First-principles data

Crystal  System  Theory  Remark  Result
InGaZnO4 (amorphous, low density, 5.24 g/cm³)  O atom (bonded to 1 In, 1 Ga and 2 Zn; 2.58 Å from the defect) at an O vacancy (charge +2; the missing O was bonded to 2 Ga and 1 Zn; nearest metals Zn at 1.7 Å, Ga at 2.6 Å, Ga at 2.8 Å, Ga at 3.6 Å and Ga at 3.7 Å)  r²SCAN  not checked against measurements; a learned potential made the glass; includes a lasting rearrangement of the glass; without the cell's charged background, about 0.2 eV higher per unit of positive charge; with the core hole its sign may differ  O 1s BE shift (initial state only) vs. mean O BE of the defect-free film 0.15 eV; initial-state O 1s core-level shift (CLS) from the same atom's binding energy in the pristine structure 0.18 eV
WHF2 + F⁻ channel of DEA to gaseous WHF3  -  r2SCAN-D4//ωB97X-D3(BJ)  not checked against measurements; a ground state's spin is unsure  thermochemical threshold Eth(0 K) 2.38 eV
the reaction SiBr2I2* → SiBrI2* + Br* on Si-terminated TiSi(210) (axes b < c < a)  -  harmonic transition-state theory on optB88-vdW//rev-vdW-DF2  the same calculation in rev-vdW-DF2 missed its lab check on barriers; an adsorbate has partly split; an earlier saddle may be higher; it probably has a faster way to split; the saddle is mainly another motion than the bond's breaking  log10 kf(200 °C) in s⁻¹ 11.4; log10 kf(300 °C) in s⁻¹ 11.6; log10 kf(400 °C) in s⁻¹ 11.7
free-standing (0001) film of 4 cation layers cut from layered hexagonal (P63/mmc) ZnO  indexed on a 3.4 × 3.4 × 4.4 Å cell, bare  HSE06 on r2SCAN+rVV10 geometries  not checked against measurements  E_surf (mean of both faces) 0.38 J m⁻²; energy relative to bulk wurtzite (P63mc) 250.9 meV per cation; energy of the crystal that it was cut from relative to the bulk wurtzite (P63mc) phase 132.1 meV per cation; size of the vacuum-level shift from one face to the other 0.00 eV
two-atom system of uncharged Sr and Ta in free space  lowest electronic state found, relative to the separate atoms  scalar-relativistic ωB97M-V  not checked against measurements; lacks spin-orbit coupling, which matters here  interatomic potential at 1.1 Å 146.1 eV; interatomic potential at 1.2 Å 95.81 eV; interatomic potential at 1.3 Å 63.41 eV; interatomic potential at 1.4 Å 42.28 eV; interatomic potential at 1.5 Å 28.13 eV; interatomic potential at 1.6 Å 18.75 eV
monoclinic ZrO2  W incorporated on the Zr sublattice (WZr), net spin 0 μB at charge +2 and 1 μB at charge +1  DD-r2SCAN  -  configuration coordinate displacement ΔQ for the +2/+1 transition 1.42 amu^½ Å; largest single-atom relaxation between charge states +2 and +1 0.13 angstrom
monoclinic HfO2(001) film on an amorphous SiO2 substrate  Si atom (bonded to 1 H at 1.55 Å and 3 O at 1.60 to 1.63 Å; bonded to the added H; 0.8 Å into the amorphous SiO2 from the interface) at an O vacancy with added 2 H (charge +2; 0.1 Å into the monoclinic HfO2 from the interface) in a stack  HSE  one small model of the interface  IAO atomic charge of silicon in the electronic ground state 1.64 e
wurtzite Al0.67Sc0.33N with Zn on 4.17% of the cation sites and Ti on 4.17% of the cation sites  stress-free, one quasi-random Al28Sc16Ti2Zn2N48 cell, uniform polarization reversal through the layered hexagonal structure  r²SCAN  not checked against measurements; probably an upper bound  transition-state energy for polarization switching, relative to the initial polar state 68.4 meV per formula unit